Calculations on an O atom (bonded to 2 Si at 1.61 to 1.63 Å with an angle of 149°; 2.2 Å from the defect's centre; at the Si0.75Ge0.25/SiO2 interface at the channel's lower face) at a Si dangling bond (backed by two Ge and one O) with added Br (charge 0; 0.6 Å into the amorphous SiO2 from the Si0.75Ge0.25/SiO2 interface at the channel's lower face) in a stack of HfO2/SiO2 on Si0.75Ge0.25(001) strained to Si with PBEsol ΔSCF on HSE06 geometries (remark: atoms' shifts narrowly missed their lab check; one small model of the interface; the alloy is an ordered stand-in) yield an O 1s core-level shift relative to the mean binding energy inside the defect-free amorphous SiO$_{2}$ on the channel's upper face of -1.08 eV, an initial-state part of the O 1s CLS referenced to the defect-free amorphous SiO$_{2}$ mean line on the channel's upper face of -0.08 eV and a final-state (core-hole screening) term of the O 1s binding-energy shift relative to the average line in the amorphous SiO$_{2}$ on the channel's top face without the defect of -1.00 eV. Calculations on an O atom (bonded to 3 Ga; 3.42 Å from the defect) at an O vacancy holding one H (charge -1; as H on metal; the missing O was bonded to 3 Ga; nearest metals Ga at 1.7 Å, Ga at 1.8 Å, Ga at 2.2 Å, In at 3.2 Å and Ga at 3.4 Å) in amorphous In-Ga oxide (In:Ga = 1:5) with r2SCAN meta-GGA (remark: such values missed their lab check; a learned potential made the glass; metals trap two of the electrons, and in HSE06 such forms are almost never as stable as charge +1) yield an oxygen-17 quadrupolar coupling C_Q of 5.02 MHz and an EFG asymmetry parameter η of 0.70.